[r²SCAN+rVV10] amorphous ZnO–In2O3 (78.8 mol% ZnO, 21.2 mol% In2O3) (remark: a learned potential made the glass): volumetric mass density = 6.18 g cm⁻³
[r²SCAN+rVV10] amorphous (Ga2O3)0.28(SiO2)0.4(WO3)0.267(In2O3)0.053 (remark: a learned potential made the glass; the cells have voids): volumetric mass density = 4.51 g cm⁻³
[r²SCAN+rVV10] amorphous (SiO2)0.734(Al2O3)0.266 (remark: a learned potential made the glass): mass per unit volume = 2.414 g cm⁻³, elastic modulus = 80.916 GPa, average number of nearest neighbors per cation = 4.092, mean bond length = 1.689 Å, energy of formation = -3.017 eV/atom
[r²SCAN+rVV10] amorphous Si13Sb20Te35Se32 (at.%) (remark: a learned potential made the glass): volumetric mass density = 4.88 g cm⁻³